Computed values

bare (100)-oriented copper surface, ordered monolayer of the phosphonic acid C8H19O3P (R-PO(OH)2 → RPO3* + H2, R = octyl) / BEEF-vdW on rev-vdW-DF2 geometries (remark: not checked against measurements; a small difference, which magnifies errors) / ΔE_rxn per additional molecule for a coverage change from 3.94 to 4.51 nm⁻² (exothermic if negative) 1.6 eV / ΔE_rxn per additional molecule for a coverage change from 4.51 to 5.26 nm⁻² (exothermic if negative) 5.3 eV
Sm-type lithium metal, r2SCAN structure / DFT (r2SCAN) / ballistic conductance per unit area across the (0001) plane 0.783 ×10¹⁵ S/m² / ballistic conductance per unit area across the (101̄0) plane 0.760 ×10¹⁵ S/m² / ballistic conductance per unit area across the (112̄0) plane 0.783 ×10¹⁵ S/m² / ballistic conductance per unit area across the (101̄1) plane 0.760 ×10¹⁵ S/m²
low-density a-InGaZnO₄ (ρ = 5.24 g/cm³), In atom (bonded to 6 O; 3.45 Å from the defect) at an O vacancy holding one H (charge -1; as H on metal; the missing O was bonded to 2 In and 2 Zn; nearest metals In at 1.7 Å, Zn at 1.8 Å, In at 2.1 Å, Zn at 2.3 Å and Ga at 3.4 Å) / DFT (r2SCAN) (remark: not checked against measurements; a learned potential made the glass; it may ionize in a larger cell; metals trap two of the electrons, and in HSE06 such forms are almost never as stable as charge +1; without the cell's charged background, about 0.2 eV higher per unit of positive charge; with the core hole its sign may differ) / initial-state In 1s binding energy relative to the average for indium in the defect-free film 0.05 eV / In 1s BE shift (initial state only, same atom, defective minus pristine) 0.04 eV
amorphous HfO₂ surface with an OH density of 6.7 nm⁻², reaction O-H* + HfCp(NMe2)3 → O-Hf(C5H5)(NMe2)2* + HNMe2 (HfCp(NMe2)3 = (cyclopentadienyl)tris(dimethylamido)hafnium) at a full inhibitor layer of iodoethane (bound by EtI → C2H5* + I*; 1.7 per nm²), 1.19 nm² cell / r²SCAN+rVV10 (remark: not checked against measurements; a spectator ligand has slipped on or left its metal; one patch of a glass that a learned potential made) / energy change of reaction from isolated reactants to adsorbed products -1.09 eV